Computed values

Q: What does HSE06 give for an O vacancy in a stack of monoclinic HfO2(010) between TiN(001) electrodes with 7.5 more O per nm² (4.5 Å from the electrode's outer plane at interface 2, in the monoclinic HfO2, at a site bonded to 4 Hf, 9.4×10¹³ per cm²) (remark: one site in one model)?
A: The electrons donated by the defect to the electrode (Bader) is 0.77 and the shortest distance between Hf atoms across the vacancy is 3.64 Å.